| crystal | case | method | remark | BE(Hf 4f7/2) relative to E_vac of the surface prior to adsorption (single-line experimental calibration) [eV] |
|---|---|---|---|---|
| surface-hydroxylated m-HfO2(-111) (2.3 OH_t and 2.3 OH_br per nm²) | surface Hf atom (bonded to 7 O; 1.8 Å below the adsorbate-free surface's top heavy atom) beside reacted SiMe3(OMe) (split into C3H9Si (on O) and CH3O (on Hf)), coverage 0.76 × 10¹⁴ cm⁻² | HSE06 ΔSCF on r2SCAN+rVV10 geometries | its lab check passed, but had no case like this; its calibration, in a metal, may not carry over; other products may be lower; less sure for a transition metal in a compound | 21.49 |